Calculated properties

## gas-phase dissociative ionization e⁻ + RuMe(CO) → Ru(CO) + CH3⁺ + 2 e⁻
PBE0-D3(BJ)//ωB97X-D3(BJ) results
remark: not checked against measurements
thermodynamic threshold (T = 0 K): 12.27 eV

## the gas-phase dissociative ionization e⁻ + RuO2I → RuOI + O⁺ + 2 e⁻
ωB97M-V//ωB97X-D3(BJ) results
remark: not checked against measurements; unsure, as CCSD(T) disagrees; a ground state's spin is unsure
thermodynamic threshold (T = 0 K): 18.43 eV

## gas-phase ion-pair formation e⁻ + InH2(OMe) → InH(OMe)⁺ + H⁻ + e⁻
CCSD(T)//ωB97X-D3(BJ) results
remark: not checked against measurements
thermodynamic threshold (T = 0 K): 9.22 eV

## the gas-phase dissociative electron attachment e⁻ + TiOCl2 → TiOCl + Cl⁻
ωB97M-V//ωB97X-D3(BJ) results
remark: not checked against measurements; unsure, as CCSD(T) disagrees
thermodynamic threshold (T = 0 K): 0.82 eV

## gas-phase dissociative electron attachment e⁻ + Sb(OMe)3 → Sb(OMe)2⁻ + OCH3
CCSD(T)//ωB97X-D3(BJ) results
remark: not checked against measurements
thermodynamic threshold (T = 0 K): 2.14 eV

## H atom loss from gaseous ZrH₃(SH) upon electron attachment, with rearrangement of the ZrH₂(SH)⁻ fragment
B2GP-PLYP-D3(BJ)//ωB97X-D3(BJ) results
remark: not checked against measurements
thermodynamic threshold (T = 0 K): -0.25 eV

## electron-induced heterolysis SnH(OH)₃ → SnH(OH)₂⁺ + OH⁻ in the gas phase
r2SCAN-D4//ωB97X-D3(BJ) results
remark: not checked against measurements
thermodynamic threshold (T = 0 K): 9.86 eV

## dissociative electron attachment to gas-phase SF₃Br yielding SF₃⁻ + Br
ωB97M-V//ωB97X-D3(BJ) results
remark: not checked against measurements
thermodynamic threshold (T = 0 K): -1.20 eV

## the gas-phase ion-pair formation e⁻ + CoCp(CO)2 → CoCp(CO)⁻ + CO⁺ + e⁻
r2SCAN-D4//ωB97X-D3(BJ) results
remark: not checked against measurements; the double hybrid and the other functionals disagree
thermodynamic threshold (T = 0 K): 14.73 eV

## the gas-phase dissociative electron attachment e⁻ + CHBr2 → CHBr + Br⁻
CCSD(T)//ωB97X-D3(BJ) results
remark: not checked against measurements; a ground state's spin is unsure; spin-contaminated
thermodynamic threshold (T = 0 K): -0.32 eV

## gas-phase dissociative electron attachment e⁻ + TaF4(OiPr) → TaF4 + OiPr⁻
PBE0-D3(BJ)//ωB97X-D3(BJ) results
remark: not checked against measurements
thermodynamic threshold (T = 0 K): 2.97 eV

## dissociative electron attachment to gas-phase CS₂ yielding CS⁻ + S
CCSD(T)//ωB97X-D3(BJ) results
remark: not checked against measurements
thermodynamic threshold (T = 0 K): 4.41 eV